DD-r²SCAN run on α-quartz SiO2 (space group No. 154), Si self-interstitial (Si(i)), total spin moment of 0 μB in the +4 charge state and 1 μB in the +3 charge state, with a metastable structure in the +3 charge state (remark: one charge is never the lowest (negative U); an unsure charge correction; one vibration describes it poorly; such values missed their lab check) finished: Huang–Rhys factor in charge state +4, starting from the geometry of charge state +3 = 90, effective vibrational energy ħΩ of the charge +4 state along the +4/+3 configuration coordinate = 40 meV, effective vibrational energy ħΩ of the charge +3 state along the +4/+3 configuration coordinate = 22 meV, PL FWHM (0 K, hole capture, initial charge +3) = 0.62 eV